First-principles data

r²SCAN+SOC run on tetragonal Au2AgZn [P4/mmm], neutral point defect N_{i}, 32-atom host supercell finished: electronic DOS in a window of about ±0.4 eV centered on the Fermi energy = 0.237 states/eV per atom
vdW-DF-C09 run on hexagonal Mg3PtGa3Ge2 [P-62m], point defect As_{Ge}, 25% As doping finished: electronic DOS in a window of about ±0.4 eV centered on the Fermi energy = 0.227 states/eV per atom